First-principles data

HSE06 gives Ga at the Zn position in MgHfZn$_{2}$ [Fm-3m] (1 out of 16) a substitution energy of -0.07 eV.
r2SCAN+rVV10 predicts that Zr at the Ti position in TiMn$_{2}$Pt [P4/mmm] (1 out of 8) has a substitution energy of 0.19 eV.
PBEsol predicts that Pb at the Cd position in CsCl-type YbCd (1 out of 16) has a substitution energy of -0.50 eV.
optPBE-vdW gives Cu at the Ag position in RhAgTe$_{4}$ [P2/m] (1 out of 4) (remark: doubtful: it includes the strain energy of another functional's geometry) a substitution energy of -0.07 eV.
r²SCAN predicts that In at the Cd position (site 2 of 5) in ordered Cd$_{0.875}$Zn$_{0.125}$S [Amm2] (1 out of 14) has a substitution energy of 0.99 eV.
PBEsol predicts that Ge at the Al position in CaCu$_{2}$AlS$_{4}$ [I-42m] (1 out of 4) has a substitution energy of 1.54 eV.
r2SCAN+rVV10 gives Bi at the Ta position (3-fold site) in hexagonal perovskite Ba$_{5}$Ta$_{4}$O$_{15}$ (1 out of 4) (remark: doubtful: it includes the strain energy of another functional's geometry) a substitution energy of 8.69 eV.
r²SCAN predicts that In at the Sr position in NaCl-type strontium monoxide (1 out of 16) has a substitution energy of 4.33 eV.
PET-OMat-S+D3(BJ) (machine-learned potential) gives Pd at the Cu position in BeCu$_{2}$SiTe$_{4}$ [I-42m] (1 out of 8) a substitution energy of 0.11 eV.
PBEsol gives Se at the P position (site 1 of 2) in La$_{5}$P$_{4}$S [C2/m] (1 out of 12) a substitution energy of -1.14 eV.
SevenNet-l3i5 (machine-learned potential) predicts that Fe at the Mo position (next to 2 Mo and 6 V) in V$_{3}$Mo$_{4}$ [R-3] (1 out of 16) has a substitution energy of 0.06 eV.
r2SCAN+D3(BJ)+SOC predicts that As substituting for Se in ZrPtS2Se2 [P-3m1] (1 in 8) (remark: doubtful: it includes the strain energy of another functional's geometry) has a substitution energy of 0.92 eV.
PBEsol gives Ti substituting for Ge in Ge [P-3m1] (1 in 36) (remark: doubtful) a substitution energy of 1.53 eV.
r²SCAN gives In at the Ti position in TiPd$_{2}$ [I4/mmm] (1 out of 9) a substitution energy of 0.58 eV.
PET-MAD-S 1.6 (machine-learned potential) gives Ga substituting for Mg in MgAg2Zn [Fm-3m] (1 in 8) a substitution energy of 0.64 eV.
rev-vdW-DF2 predicts that Ca at the Pt position in 1T-platinum disulphide (1 out of 9) (remark: doubtful) has a substitution energy of -0.98 eV.
r²SCAN predicts that K at the Cs position in ordered Cs$_{0.5}$Rb$_{0.5}$ZnP [P-3m1] (1 out of 4) has a substitution energy of 0.06 eV.
LDA gives La at the Ta position (site 1 of 2) in 1T'-tantalum(IV) telluride (1 out of 9) (remark: doubtful: it includes the strain energy of another functional's geometry) a substitution energy of -0.17 eV.
HSE06 predicts that Ta at the Sc position in LaSc$_{2}$Ga$_{2}$ [I4/mmm] (1 out of 10) has a substitution energy of 1.28 eV.
PET-MAD-S 1.6 (machine-learned potential) gives Hg at the Ga position in Sc$_{6}$Ga$_{2}$N [Fm-3m] (1 out of 8) a substitution energy of 0.31 eV.
r2SCAN+rVV10+SOC gives Zr at the Ta position (site 3 of 3) in Ta$_{3}$WO$_{6}$ [R3] (1 out of 12) (remark: doubtful: the cells may differ in a second way, such as a distortion that only some of them made, so their differences needn't come from the stated change) a substitution energy of -2.50 eV.
r2SCAN+SOC gives Hg at the In position in Nb$_{3}$In [P4/mmm] (1 out of 8) a substitution energy of 0.33 eV.
PET-MAD-S 1.6 (machine-learned potential) predicts that In substituting for Mg (14-fold site) in Ba4Mg3Ag [P4/mmm] (1 in 12) has a substitution energy of -1.09 eV.
LDA gives Zn substituting for Al (4-fold site) in PdAl4Si [R-3m] (1 in 16) (remark: doubtful: it includes the strain energy of another functional's geometry) a substitution energy of 0.27 eV.